First-principles data

| Compound | Symmetry | Functional | ΔHf [eV per atom] |
|---|---|---|---|
| AsSbSn | P3m1 | r2SCAN+rVV10 | 0.06 |
| NbRuCu4 | F-43m | r2SCAN | -0.03 |
| BiO3Sb | C2/c | r2SCAN | -1.26 |
| Cu4In | Imma | r2SCAN | 0.02 |
| CdMnBr4 | R-3m | r2SCAN+U+rVV10 | -1.15 |
| Mn2NiPd8 | C2/m | r2SCAN | -0.23 |
| Ca2AsPO7 | Cm | r2SCAN | -2.62 |
| BaHfWN4 | P21/m | r2SCAN | -1.15 |
| HfRuTi4 | C2/m | r2SCAN | -0.28 |
| C18H13ClN2O2 | P-1 | r2SCAN+rVV10 | -0.18 |
| Ba4CaO15Zr5 | P4/mmm | r2SCAN | -3.56 |
| AlBaF6Rb | P-31c | r2SCAN | -3.78 |